First-principles data

According to r²SCAN ΔSCF on r²SCAN+rVV10 geometries, a surface Zr atom (bonded to 6 O, and to C of the adsorbate; 1.2 Å below the adsorbate-free surface's top heavy atom) beside intact adsorbed 1,3-dimethylimidazol-2-ylidene on hydroxylated monoclinic ZrO2(-111), with 4.5 bridging OH per nm² (coverage 0.75 per nm²) (remark: its lab check passed, but had no case like this; a bond of the surface opens; less sure for a transition metal in a compound) has a core-level Zr 3d5/2 binding-energy shift (relative to the substrate's own line) of 0.12 eV, an initial-state part of the Zr 3d5/2 shift (relative to the substrate's own line) of 0.12 eV and a final-state (screening) part of the Zr 3d5/2 shift (relative to the substrate's own line) of 0.00 eV.